Computed values

| Compound | Symmetry | System | Functional | Remark | Result |
|---|---|---|---|---|---|
| SrAgCuGe2 | I-4m2 | neutral Sr vacancy, 25-atom cell, from the pure elements | OFR2 | doubtful: it includes the strain energy of another functional's geometry | E_form 3.9 eV |
| Al2Pt5Y | No. 139 | (100) surface plane, 8.1 Å film | DFT-HSE06 | - | density of states N(E) averaged over approximately E_F ± 0.2 eV 0.341 states/eV per atom |
| Pd4Fe | No. 87 | (110) surface plane, 4.3 Å film | r2SCAN+SOC | - | workfunction 4.7 eV |
| ZrSe | No. 109 | - | DFT-r2SCAN | - | reflectivity at 589 nm 48.16 %; n at 589 nm 3.292; n at 193 nm 2.412; k at 193 nm 2.247; strong optical absorption onset E_onset at 10 μm⁻¹ 0.796 eV |
| MnN4H8Cl2 | No. 12 | - | WC | - | highest spin magnetic moment among all atomic sites 4.530 Bohr magnetons |
| SnGeSSe3 | P3m1 | neutral S-on-Sn antisite (next to 3 S and 3 Se), 36-atom cell, from the pure elements | rVV10 | doubtful: it relaxed to a cell whose proportions differ from the given one's by over 8% | E_form 2.0 eV |
| Hf2Mo3Si | P63/mmc | Zr substituting for Hf, 8.33% Zr | DFT-r2SCAN | - | density of states N(E) averaged over approximately E_F ± 0.4 eV 0.678 states/eV per atom |
| Ta4HfC5 | No. 87 | (100) surface plane, 10.6 Å film | DFT-r2SCAN | - | ⟨d_NN⟩ 2.123 Å; film thickness (nucleus to nucleus) 9.961 Å; minimum interatomic distance 1.997 Å |
| In2TaTi3 | No. 123 | (110) surface plane, 7.0 Å film | PET-OMat-S (machine-learned potential) | - | surface energy γ 1.5 J/m^2 |
| SrPdAgAs2 | P4/nmm | (100) surface, 4.4 Å film | DFT-r2SCAN | - | ⟨d_NN⟩ 2.657 Å; film thickness (nucleus to nucleus) 2.619 Å; minimum interatomic distance 2.467 Å |
| Ta2NbV2C5 | No. 139 | - | DFT-PBEsol | - | lowest q = 0 optical phonon frequency ν_opt (minus sign if imaginary) 101.3 cm⁻¹ |
| In2S2Se | No. 15 | (001) surface plane, 8.9 Å film | DFT-HSE06 | - | ⟨d_NN⟩ 2.523 Å; film thickness (nucleus to nucleus) 6.431 Å; minimum interatomic distance 2.471 Å |
| AlFe5Si4 | No. 123 | - | DFT-r2SCAN | - | density of states N(E) averaged over approximately E_F ± 0.2 eV 0.228 states/eV per atom |
| ordered Ta2W0.5Mo2.5 | No. 123 | (110) surface plane, 4.5 Å film | DFT-r2SCAN | - | workfunction 4.6 eV |
| Zr4CN | No. 109 | (110) surface plane, 8.1 Å film | DFT-HSE06 | - | workfunction 3.0 eV |
| AuAg4 | R-3m | (10-11) surface, 7.4 Å film | EAM (force field) | - | surface energy γ 1.1 J/m^2 |